Computed values

compound; symmetry; system; method; remark; result
AlCuSTe; Cc; antimony replacing tellurium, on 1 of 8 sublattice sites; r²SCAN+D3(BJ); -; "total spin magnetic moment of the cell 1 μB; largest single-site spin moment (m_max) 0.182 μB"
Nb4GeSe8; P-1; neutral niobium vacancy (site 1 of 2), simulation box of 26 atoms; rVV10; -; average DOS within approximately ±0.4 eV of the Fermi level 0.433 states/eV per atom
Ga2CaSiN4; I-42m; neutral silicon vacancy, 32-atom simulation cell, with respect to the elemental phases; PBEsol+D3(BJ); doubtful: it includes the strain energy of another functional's geometry; ΔEf 12.0 eV
Ga3In4P6As; Imm2; antimony replacing phosphorus (site 6 of 6), on 1 of 12 sublattice sites; HSE06; -; "computed maximum bandgap in the neighbourhood of the Fermi energy 1.214 eV; computed ε(lowest unoccupied) − ε(highest occupied) 1.214 eV"
InSrBF6; P1; 2D slab, 2 layers thick; TM; doubtful; electron affinity (EA) 5.0 eV
CdZn7SeTe7; P1; neutral Se interstitial, 32-atom cell, from the pure elements; r²SCAN+D3(BJ)+SOC; doubtful: it includes the strain energy of another functional's geometry; ΔEf 1.6 eV
Pd5ScS; P4/mmm; neutral palladium vacancy (11-fold site), simulation box of 28 atoms; MS-B86bl; -; average DOS within approximately ±0.4 eV of the Fermi level 0.410 states/eV per atom
YRuPbSi; P21/m; -; HSE06; -; computed bandgap energy 0.0 eV
pyrite-type PdN2; Pa-3; In substituting for Pd, 1 in 8; GGA-PBEsol; -; computed ε(lowest unoccupied) − ε(highest occupied) 0.000 eV
UAsS; P4/nmm; (001) surface plane, film 7.9 angstroms in thickness; GGA-PBEsol; -; WF 3.7 eV
Ti5Ge2Si; Fmmm; neutral Ge-on-Ti antisite (14-fold site), 32-atom cell, from the pure elements; HSE06; doubtful: it includes the strain energy of another functional's geometry; ΔEf 1.9 eV
Hg3Yb; P63/mmc; -; GGA-PBEsol; -; volume 23 Å³ per atom
Si; Ia-3; Ag substituting for Si, 1 in 64; r²SCAN; doubtful; substitution energy 1.6 eV
BiSe2 (bismuth diselenide); C2/m; 2D slab, 1L; r²SCAN+D3(BJ); -; computed bandgap energy 1.5 eV
CdHg5Te6; P3m1; neutral Te vacancy (site 5 of 6), 36-atom cell, from the pure elements; GGA-PBEsol; -; ΔEf 1.7 eV
TiSe2 (titanium diselenide); Fd-3m; (001) surface plane, film 10.0 angstroms in thickness; r²SCAN; -; "average nearest-neighbor distance ⟨dNN⟩ 2.465 Å; geometric slab thickness excluding atomic radii 8.075 Å; min. internuclear distance 2.408 Å"